PBEsol predicts that N incorporated on the P sublattice (N$_\text{P}$) (next to 3 Al and 1 In) in In$_{5}$Al$_{3}$P$_{2}$Sb$_{6}$ in Pm, monoclinic (1 out of 4) has a lattice parameter a of 8.773 angstrom, a lattice constant b of 4.339 angstrom, a c-axis length of 12.09 angstrom, an avg. dopant–NN distance (4 neighbors) of 2.075 angstrom and a relative change in mean atomic volume of -3.691 %.
PBE gives As substituting for Sb (next to 3 Al and 1 In) in InAlSb2 in R3m (1 in 14) a lattice parameter a of 4.517 angstrom, a c-axis length of 22.15 angstrom, an avg. dopant–NN distance (4 neighbors) of 2.615 angstrom and a relative change in mean atomic volume of -1.630 %.
PBE predicts that a (100) slab of NiSi (nickel monosilicide) (~8 Å thick) has a lattice parameter a of 3.391 angstrom, a lattice constant b of 5.602 angstrom, a mean nearest-neighbor separation of 2.284 angstrom and a vertical height h between the lowest and highest atoms of 6.739 angstrom.
In the lab, InP (F-43m) shows a = 5.868 Å (zincblende, 77 K) and a density of 4.79 g/cm³ (theoretical density). PBEsol gives zinc-blende InP in F-43m a lattice parameter a of 5.870 angstrom, a crystal density of 4.789 g/cc, a mean nearest-neighbor separation of 2.542 angstrom and a min. internuclear distance of 2.542 angstrom.
PBEsol gives N substituting for O (next to 1 Hf and 2 Ti) in HfGeZrTiO8 in Pm (6.25% N) a lattice parameter a of 4.682 angstrom, a lattice constant b of 3.099 angstrom, a c-axis length of 9.390 angstrom, an avg. dopant–NN distance (3 neighbors) of 2.053 angstrom and a relative change in mean atomic volume of 0.745 %.
PBE gives TiTa$_{2}$NbC$_{4}$ in R3m, rhombohedral a lattice parameter a of 3.146 angstrom, a c-axis length of 30.76 angstrom, a crystal density of 10.41 g/cc, a mean nearest-neighbor separation of 2.214 angstrom and a min. internuclear distance of 2.192 angstrom.
PBE+D3(BJ) predicts that Si substituting for Ga in β-GaSe in P63/mmc (under -0.8% of biaxial strain in the (0001) plane, 1 in 16) has a lattice parameter a of 3.737 angstrom, a c-axis length of 16.00 angstrom, an avg. dopant–NN distance (4 neighbors) of 2.390 angstrom and a relative change in mean atomic volume of -0.975 %.
PBE gives Li incorporated on the Zn sublattice (Li$_\text{Zn}$) (site 4 of 8) in Zn$_{8}$S$_{7}$Se in P3m1, trigonal (doped with 4.17% lithium) a lattice parameter a of 3.869 angstrom, a c-axis length of 25.44 angstrom, an avg. dopant–NN distance (4 neighbors) of 2.409 angstrom and a relative change in mean atomic volume of -0.067 %.
PBEsol predicts that CoAgAl2 in P4/mmm has a lattice parameter a of 2.850 angstrom, a c-axis length of 6.704 angstrom, a crystal density of 6.733 g/cc, a mean nearest-neighbor separation of 2.540 angstrom and a min. internuclear distance of 2.450 angstrom.
PBE predicts that Co incorporated on the Pd sublattice (Co$_\text{Pd}$) in Pt$_{5}$PdSi$_{3}$ in C2, monoclinic (1 out of 4) has a lattice parameter a of 12.73 angstrom, a lattice constant b of 5.623 angstrom, a c-axis length of 4.083 angstrom, an avg. dopant–NN distance (10 neighbors) of 2.655 angstrom and a relative change in mean atomic volume of -1.037 %.
PBE predicts that a freestanding sheet of NbMoS$_{4}$ (biaxial strain ε$_{∥}$ = -1%) has a lattice parameter a of 3.244 angstrom, a lattice constant b of 5.623 angstrom and a vertical height h between the lowest and highest atoms of 3.149 angstrom.
PBE predicts that Al incorporated on the Cd sublattice (Al$_\text{Cd}$) in CdZnNbVO$_{7}$ in P1, triclinic (1 out of 4) has a lattice parameter a of 5.289 angstrom, a lattice constant b of 5.449 angstrom, a c-axis length of 5.784 angstrom, an avg. dopant–NN distance (6 neighbors) of 2.072 angstrom and a relative change in mean atomic volume of -3.288 %.